Simulation summary

Ti3SiN2 in No. 194, spin-orbit: if heavy; DFT (r2SCAN); ρ(300 K) for 8 nm × 8 nm wire (r2SCAN, SOC-corrected where applicable): 65.4 μΩ cm
Ca3MgPd3 in No. 63, spin-orbit: if heavy; DFT (r2SCAN); ρ(300 K) for 8 nm × 8 nm wire (r2SCAN, SOC-corrected where applicable): 26.5 μΩ cm
MgSc2Zr2N5 in No. 71, spin-orbit: if heavy; DFT (r2SCAN); ρ(300 K) for 8 nm × 8 nm wire (r2SCAN, SOC-corrected where applicable): 35.8 μΩ cm
Sr2YN2 in No. 166; DFT (r2SCAN); ρ(300 K) for 8 nm × 8 nm wire (r2SCAN, SOC-corrected where applicable): 26.2 μΩ cm; electron transport relaxation time τ_tr at 300 K (Drude model, r2SCAN, incl. any SOC correction): 155.3 fs; ρ_ph(77 K) from Ziman's formula (r2SCAN, with any SOC correction): 0.66 μΩ cm; Drude plasma energy at the r2SCAN level, with any correction for the spin-orbit interaction: 2.30 eV; temperature coefficient of the phonon-limited resistivity at 300 K (r2SCAN, with any spin-orbit correction): 0.406 % per K; ratio of the resistivity along the least conductive direction to that along the most conductive: 131.99
Pd3S2 in R32, spin-orbit: if heavy; DFT (r2SCAN); ρ(300 K) for 8 nm × 8 nm wire (r2SCAN, SOC-corrected where applicable): 51.7 μΩ cm
TiZn3Si in P4/nmm, spin-orbit: if heavy; DFT (r2SCAN); ρ(300 K) for 8 nm × 8 nm wire (r2SCAN, SOC-corrected where applicable): 41.3 μΩ cm
ZrGeSi in No. 63, spin-orbit: if heavy; DFT (r2SCAN); ρ(300 K) for 8 nm × 8 nm wire (r2SCAN, SOC-corrected where applicable): 42.4 μΩ cm
Mg4RhCu in No. 124, spin-orbit: if heavy; DFT (r2SCAN); ρ(300 K) for 8 nm × 8 nm wire (r2SCAN, SOC-corrected where applicable): 34.5 μΩ cm
Y4AsSe3 in P63/mmc, spin-orbit: if heavy; DFT (r2SCAN); ρ(300 K) for 8 nm × 8 nm wire (r2SCAN, SOC-corrected where applicable): 42.6 μΩ cm
Zr2Ga in No. 140, spin-orbit: if heavy; DFT (r2SCAN); ρ(300 K) for 8 nm × 8 nm wire (r2SCAN, SOC-corrected where applicable): 32.8 μΩ cm
MgTi3N4 in Pm-3m, spin-orbit: if heavy; DFT (r2SCAN); ρ(300 K) for 8 nm × 8 nm wire (r2SCAN, SOC-corrected where applicable): 30.3 μΩ cm
YNiAl4Si2 in No. 166, spin-orbit: if heavy; DFT (r2SCAN); ρ(300 K) for 8 nm × 8 nm wire (r2SCAN, SOC-corrected where applicable): 34.2 μΩ cm